Computed values

V3Mn2Fe in P4/mmm by r2SCAN (remark: doubtful) => density of states within about 0.2 eV of the Fermi level 0.522 states/eV per atom, spin polarisation near the Fermi level 25.87 %, shear modulus (Hill average) 88.77 GPa, Young's modulus (Hill average) 206.2 GPa, elastic constant C11 203.9 GPa, elastic constant C12 52.45 GPa
TaPt6Sn in #123 by WC => density of states within about 0.2 eV of the Fermi level 0.531 states/eV per atom
Hf2SnS3Te3 in #156 by EV93 => density of states within about 0.2 eV of the Fermi level 0.280 states/eV per atom
TaNiCuAl in #216 by mBEEF => density of states within about 0.2 eV of the Fermi level 0.436 states/eV per atom, mean Fermi velocity 4.772 10⁵ m/s
TiRhCo2 in #139, at a pressure of 4.5 GPa by PBEsol => density of states within about 0.2 eV of the Fermi level 1.155 states/eV per atom, mean Fermi velocity 2.310 10⁵ m/s
Al2BiSbTe4 in #10, in the Al2BiAsTe4 lattice by LDA => density of states within about 0.2 eV of the Fermi level 0.423 states/eV per atom
D022 VAl3 in #139, +1% (110) biaxial strain by PBEsol => density of states within about 0.2 eV of the Fermi level 0.256 states/eV per atom, mean Fermi velocity 2.000 10⁵ m/s, energy relative to the unstrained cell 2.921 meV/atom, mean in-plane stress, positive in tension 3.168 GPa
CoMn in #221 by r2SCAN => density of states within about 0.2 eV of the Fermi level 0.747 states/eV per atom, mean Fermi velocity 3.526 10⁵ m/s, spin polarisation near the Fermi level 84.07 %, largest spin moment on one atom 3.072 μB
NaRhCl6 in #148 by LDA => density of states within about 0.2 eV of the Fermi level 0.968 states/eV per atom
NbPd4 in I4/m by LDA => density of states within about 0.2 eV of the Fermi level 0.747 states/eV per atom
RbAgAlF6 in #5 by HSE06 (remark: doubtful: the average over energy may be far from the value at the Fermi level itself, and can even change the other way) => density of states within about 0.2 eV of the Fermi level 0.546 states/eV per atom
Hf3SiC in #63 by HSE12s => density of states within about 0.2 eV of the Fermi level 0.411 states/eV per atom